Calculated properties

Ta5Ge3 in I4/mcm, r2SCAN structure; HSE06 + Boltzmann transport with a constant mean free path (remark: the same calculation in r2SCAN missed its lab check; the mean Hall coefficient's sign depends on the scattering that is assumed); ordinary weak-field Hall coefficient at 295 K (negative if electron-like) (field along a): 3.77 ×10⁻¹⁰ m³/C; ordinary weak-field Hall coefficient at 295 K (negative if electron-like) (field along c): 36.5 ×10⁻¹⁰ m³/C; ordinary weak-field Hall coefficient at 295 K (negative if electron-like) (averaged over directions): 14.7 ×10⁻¹⁰ m³/C
Zr5ZnSb3 in P63/mcm, r2SCAN structure; HSE06 + Boltzmann transport with a constant relaxation time (remark: the same calculation in r2SCAN missed its lab check on Hall coefficients for a constant mean free path); ordinary weak-field Hall coefficient at 295 K (negative if electron-like) (field along a): 11.8 ×10⁻¹⁰ m³/C; ordinary weak-field Hall coefficient at 295 K (negative if electron-like) (field along c): -25.0 ×10⁻¹⁰ m³/C; ordinary weak-field Hall coefficient at 295 K (negative if electron-like) (averaged over directions): -0.493 ×10⁻¹⁰ m³/C
Hf2Ga in I4/mcm, r2SCAN structure; HSE06 + Boltzmann transport with a constant relaxation time (remark: the same calculation in r2SCAN missed its lab check on Hall coefficients for a constant mean free path); ordinary weak-field Hall coefficient at 295 K (negative if electron-like) (field along a): 1.15 ×10⁻¹⁰ m³/C; ordinary weak-field Hall coefficient at 295 K (negative if electron-like) (field along c): 7.24 ×10⁻¹⁰ m³/C; ordinary weak-field Hall coefficient at 295 K (negative if electron-like) (averaged over directions): 3.18 ×10⁻¹⁰ m³/C
Li2IrGa in F-43m, r2SCAN structure; r2SCAN + Boltzmann transport with a constant relaxation time (remark: this method missed its lab check on Hall coefficients for a constant mean free path; the mean Hall coefficient's sign depends on the scattering that is assumed); ordinary weak-field Hall coefficient at 295 K (negative if electron-like): 0.242 ×10⁻¹⁰ m³/C
RhHg2 in P4/mmm, r2SCAN structure; HSE06 + Boltzmann transport with a constant relaxation time (remark: the same calculation in r2SCAN missed its lab check on Hall coefficients for a constant mean free path; a component's sign depends on the scattering that is assumed); ordinary weak-field Hall coefficient at 295 K (negative if electron-like) (field along a): -1.85 ×10⁻¹⁰ m³/C; ordinary weak-field Hall coefficient at 295 K (negative if electron-like) (field along c): -0.314 ×10⁻¹⁰ m³/C; ordinary weak-field Hall coefficient at 295 K (negative if electron-like) (averaged over directions): -1.34 ×10⁻¹⁰ m³/C
Hf5Sn3 in P6_3/mcm, r2SCAN structure; PBEsol + Boltzmann transport with a constant relaxation time (remark: the same calculation in r2SCAN missed its lab check on Hall coefficients for a constant mean free path); ordinary weak-field Hall coefficient at 295 K (negative if electron-like) (field along a): -1.45 ×10⁻¹⁰ m³/C; ordinary weak-field Hall coefficient at 295 K (negative if electron-like) (field along c): 12.0 ×10⁻¹⁰ m³/C; ordinary weak-field Hall coefficient at 295 K (negative if electron-like) (averaged over directions): 3.02 ×10⁻¹⁰ m³/C
LuAuIn in P-62m, r2SCAN structure; HSE06 + Boltzmann transport with a constant relaxation time (remark: the same calculation in r2SCAN missed its lab check on Hall coefficients for a constant mean free path; so anisotropic that a polycrystal's value can lie far from the mean); ordinary weak-field Hall coefficient at 295 K (negative if electron-like) (field along a): 2.71 ×10⁻¹⁰ m³/C; ordinary weak-field Hall coefficient at 295 K (negative if electron-like) (field along c): 78.7 ×10⁻¹⁰ m³/C; ordinary weak-field Hall coefficient at 295 K (negative if electron-like) (averaged over directions): 28.1 ×10⁻¹⁰ m³/C
BaHg in Pm-3m, r2SCAN structure; PBEsol + Boltzmann transport with a constant relaxation time (remark: the same calculation in r2SCAN missed its lab check on Hall coefficients for a constant mean free path; the mean Hall coefficient's sign depends on the scattering that is assumed); ordinary weak-field Hall coefficient at 295 K (negative if electron-like): 0.004 ×10⁻¹⁰ m³/C
YNi2Al3 in P6/mmm, r2SCAN structure; PBEsol + Boltzmann transport with a constant mean free path (remark: the same calculation in r2SCAN missed its lab check; the mean Hall coefficient's sign depends on the scattering that is assumed); ordinary weak-field Hall coefficient at 295 K (negative if electron-like) (field along a): 1.80 ×10⁻¹⁰ m³/C; ordinary weak-field Hall coefficient at 295 K (negative if electron-like) (field along c): -9.79 ×10⁻¹⁰ m³/C; ordinary weak-field Hall coefficient at 295 K (negative if electron-like) (averaged over directions): -2.07 ×10⁻¹⁰ m³/C
Pt3Ga in P4/mbm, r2SCAN structure; PBEsol + Boltzmann transport with a constant mean free path (remark: the same calculation in r2SCAN missed its lab check; the mean Hall coefficient's sign depends on the scattering that is assumed); ordinary weak-field Hall coefficient at 295 K (negative if electron-like) (field along a): -2.78 ×10⁻¹⁰ m³/C; ordinary weak-field Hall coefficient at 295 K (negative if electron-like) (field along c): 0.306 ×10⁻¹⁰ m³/C; ordinary weak-field Hall coefficient at 295 K (negative if electron-like) (averaged over directions): -1.75 ×10⁻¹⁰ m³/C
beta-Sr2GeN2, r2SCAN structure, axes a < b < c; LAK + Boltzmann transport with a constant mean free path (remark: the same calculation in r2SCAN missed its lab check; its Fermi surface is small, so slight doping could change this greatly; the mean Hall coefficient's sign depends on the scattering that is assumed; so anisotropic that a polycrystal's value can lie far from the mean); ordinary weak-field Hall coefficient at 295 K (negative if electron-like) (field along a): 253 ×10⁻¹⁰ m³/C; ordinary weak-field Hall coefficient at 295 K (negative if electron-like) (field along b): -43.7 ×10⁻¹⁰ m³/C; ordinary weak-field Hall coefficient at 295 K (negative if electron-like) (field along c): -224 ×10⁻¹⁰ m³/C; ordinary weak-field Hall coefficient at 295 K (negative if electron-like) (averaged over directions): -4.90 ×10⁻¹⁰ m³/C
LiPt2 in Fd-3m, r2SCAN structure; PBEsol + Boltzmann transport with a constant mean free path (remark: the same calculation in r2SCAN missed its lab check); ordinary weak-field Hall coefficient at 295 K (negative if electron-like): 1.67 ×10⁻¹⁰ m³/C
Rb2Au3Tl in Pmma, r2SCAN structure, axes a < b < c; r2SCAN + SOC + Boltzmann transport with a constant relaxation time (remark: the same calculation in r2SCAN missed its lab check on Hall coefficients for a constant mean free path; the mean Hall coefficient's sign depends on the scattering that is assumed; so anisotropic that a polycrystal's value can lie far from the mean); ordinary weak-field Hall coefficient at 295 K (negative if electron-like) (field along a): -152 ×10⁻¹⁰ m³/C; ordinary weak-field Hall coefficient at 295 K (negative if electron-like) (field along b): 101 ×10⁻¹⁰ m³/C; ordinary weak-field Hall coefficient at 295 K (negative if electron-like) (field along c): 35.5 ×10⁻¹⁰ m³/C; ordinary weak-field Hall coefficient at 295 K (negative if electron-like) (averaged over directions): -5.25 ×10⁻¹⁰ m³/C
beta-lithium aluminide in Fd-3m, r2SCAN structure; LAK + Boltzmann transport with a constant mean free path (remark: the same calculation in r2SCAN missed its lab check; the mean Hall coefficient's sign depends on the scattering that is assumed); ordinary weak-field Hall coefficient at 295 K (negative if electron-like): 1.23 ×10⁻¹⁰ m³/C
Rh2Si in Pnma, r2SCAN structure, axes b < a < c; HSE06 + Boltzmann transport with a constant relaxation time (remark: the same calculation in r2SCAN missed its lab check on Hall coefficients for a constant mean free path); ordinary weak-field Hall coefficient at 295 K (negative if electron-like) (field along a): -0.278 ×10⁻¹⁰ m³/C; ordinary weak-field Hall coefficient at 295 K (negative if electron-like) (field along b): -3.35 ×10⁻¹⁰ m³/C; ordinary weak-field Hall coefficient at 295 K (negative if electron-like) (field along c): -3.87 ×10⁻¹⁰ m³/C; ordinary weak-field Hall coefficient at 295 K (negative if electron-like) (averaged over directions): -2.50 ×10⁻¹⁰ m³/C
TaBe3 in R-3m, r2SCAN structure; LAK + Boltzmann transport with a constant mean free path (remark: the same calculation in r2SCAN missed its lab check; the mean Hall coefficient's sign depends on the scattering that is assumed); ordinary weak-field Hall coefficient at 295 K (negative if electron-like) (field along a): 0.138 ×10⁻¹⁰ m³/C; ordinary weak-field Hall coefficient at 295 K (negative if electron-like) (field along c): -1.62 ×10⁻¹⁰ m³/C; ordinary weak-field Hall coefficient at 295 K (negative if electron-like) (averaged over directions): -0.448 ×10⁻¹⁰ m³/C
LaIrSi3 in I4mm, r2SCAN structure; HSE06 + Boltzmann transport with a constant relaxation time (remark: the same calculation in r2SCAN missed its lab check on Hall coefficients for a constant mean free path); ordinary weak-field Hall coefficient at 295 K (negative if electron-like) (field along a): 0.861 ×10⁻¹⁰ m³/C; ordinary weak-field Hall coefficient at 295 K (negative if electron-like) (field along c): 3.01 ×10⁻¹⁰ m³/C; ordinary weak-field Hall coefficient at 295 K (negative if electron-like) (averaged over directions): 1.58 ×10⁻¹⁰ m³/C
CaGa in Cmcm, r2SCAN structure, axes a < c < b; HSE06 + Boltzmann transport with a constant relaxation time (remark: the same calculation in r2SCAN missed its lab check on Hall coefficients for a constant mean free path; the lattice has imaginary phonons at 295 K in one or more functionals; so anisotropic that a polycrystal's value can lie far from the mean); ordinary weak-field Hall coefficient at 295 K (negative if electron-like) (field along a): 7.91 ×10⁻¹⁰ m³/C; ordinary weak-field Hall coefficient at 295 K (negative if electron-like) (field along b): -1.81 ×10⁻¹⁰ m³/C; ordinary weak-field Hall coefficient at 295 K (negative if electron-like) (field along c): -0.293 ×10⁻¹⁰ m³/C; ordinary weak-field Hall coefficient at 295 K (negative if electron-like) (averaged over directions): 1.94 ×10⁻¹⁰ m³/C
B19 AuCd in Pmma, axes b < a < c; r2SCAN + Boltzmann transport with electron-phonon scattering (remark: this method missed its lab check on Hall coefficients for a constant mean free path); ordinary weak-field Hall coefficient at 295 K (negative if electron-like) (field along a): -0.135 ×10⁻¹⁰ m³/C; ordinary weak-field Hall coefficient at 295 K (negative if electron-like) (field along b): -0.253 ×10⁻¹⁰ m³/C; ordinary weak-field Hall coefficient at 295 K (negative if electron-like) (field along c): 0.035 ×10⁻¹⁰ m³/C; ordinary weak-field Hall coefficient at 295 K (negative if electron-like) (averaged over directions): -0.118 ×10⁻¹⁰ m³/C; phonon-limited Hall mobility at 295 K (from the means over directions): 1.5 cm²/(V s)
Ta6S in P-1, r2SCAN structure, axes a < c < b; r2SCAN + SOC + Boltzmann transport with a constant mean free path (remark: the same calculation in r2SCAN missed its lab check; the mean Hall coefficient's sign depends on the scattering that is assumed); ordinary weak-field Hall coefficient at 295 K (negative if electron-like) (averaged over directions): 4.47 ×10⁻¹⁰ m³/C
Ca3Pb in Pm-3m, r2SCAN structure; r2SCAN + Boltzmann transport with a constant mean free path (remark: this method missed its lab check; its Fermi surface is small, so slight doping could change this greatly; it has a gap, or nearly one, in some functional, so may be no metal; the lattice has imaginary phonons at 295 K in one or more functionals; the bands' parts of the mean Hall coefficient nearly cancel, so unequal scattering could change even its sign); ordinary weak-field Hall coefficient at 295 K (negative if electron-like): -175 ×10⁻¹⁰ m³/C
Ba3Cd2As4 in C2/m, r2SCAN structure, axes b < c < a; PBEsol + Boltzmann transport with a constant mean free path (remark: the same calculation in r2SCAN missed its lab check; without dispersion, so weakly bound layers or chains may lie too far apart; its Fermi surface is small, so slight doping could change this greatly; it has a gap, or nearly one, in some functional, so may be no metal; a component's sign depends on the scattering that is assumed; so anisotropic that a polycrystal's value can lie far from the mean); ordinary weak-field Hall coefficient at 295 K (negative if electron-like) (averaged over directions): 72.6 ×10⁻¹⁰ m³/C
LaAuSb2 in P4/nmm, r2SCAN structure; LAK + Boltzmann transport with a constant mean free path (remark: the same calculation in r2SCAN missed its lab check; without dispersion, so weakly bound layers or chains may lie too far apart; the mean Hall coefficient's sign depends on the scattering that is assumed; so anisotropic that a polycrystal's value can lie far from the mean); ordinary weak-field Hall coefficient at 295 K (negative if electron-like) (field along a): 2.88 ×10⁻¹⁰ m³/C; ordinary weak-field Hall coefficient at 295 K (negative if electron-like) (field along c): 3.69 ×10⁻¹⁰ m³/C; ordinary weak-field Hall coefficient at 295 K (negative if electron-like) (averaged over directions): 3.15 ×10⁻¹⁰ m³/C
pyrite-type rhodium ditelluride, r2SCAN structure; r2SCAN + Boltzmann transport with a constant mean free path (remark: this method missed its lab check); ordinary weak-field Hall coefficient at 295 K (negative if electron-like): -1.83 ×10⁻¹⁰ m³/C